| Compound | Symmetry | Case | Functional | Remark | me* [m_e] |
|---|---|---|---|---|---|
| ordered W₀.₅Mo₀.₅PBr | P3m1 | - | mTASK | doubtful: the gap is so narrow that the bands may be inverted | 0.51 |
| BaHOCl | P6₃mc | - | PBEsol+D3(BJ) | - | 0.42 |
| LaLuV₂O₈ | I4̄m2 | (1,1) superlattice | WC | - | 1.10 |
| RbScSe₂ | R3m | - | r2SCAN meta-GGA | - | 0.81 |
| ordered LiLuPdSi₀.₅Ge₀.₅ | R3m | (1,1) superlattice | TPSS | - | 0.35 |
| TiGeO4 | P21 | 4 + 4 superlattice | HSE06 hybrid DFT | - | 1.40 |
| Ba2Mg2BiSbH2 | P4mm | 1 + 1 superlattice | r2SCAN meta-GGA | - | 0.34 |
| SnPbSb2O4Cl2 | Amm2 | - | DFT (PBEsol) | - | 0.33 |
| ordered SrSbO₂Br₀.₅Cl₀.₅ | P1̄ | (2,2) superlattice | DFT (PBEsol) | - | 0.90 |
| ordered Cd₀.₅Hg₀.₅CN₂ | P3̄m1 | (3,3) superlattice | DFT-LDA | - | 0.92 |
| ordered CuCNSe₀.₅S₀.₅ | Pm | (1,1) superlattice | r2SCAN meta-GGA | - | 1.74 |
| ordered Ba₀.₅Sr₀.₅MgPH | P3m1 | (2,2) superlattice | DFT-LDA | - | 0.39 |